Simulation summary

PET-OMat-S (machine-learned potential) gives RbFeZr2O6 (space group Amm2) (remark: not the ground state) a lowest zone-center optical phonon frequency (negative if imaginary) of 47.56 1/cm.
DFT (LDA) predicts that ordered In₀.₅Ga₀.₅N (space group #156) has a VRH shear modulus G of 71.07 GPa, a VRH Young's modulus of 185.4 GPa, a c11 of 252.0 GPa, a c12 of 110.4 GPa and a c13 of 95.42 GPa.
DFT-r2SCAN predicts that HfMoSi (space group #62) has an electronic DOS in a window of about ±0.4 eV centered on the Fermi energy of 0.395 states/eV per atom.
DFT-PBE predicts that ordered TiPtSi₀.₅Ge₀.₅ (space group #115) ((001)-plane biaxial strain: +1.6%) has a m_h* (harmonic average over directions) of 0.683 mₑ, an energy relative to the unstrained structure of 4.993 meV per atom and an average in-plane normal stress (+ tensile, − compressive) of 2.922 GPa.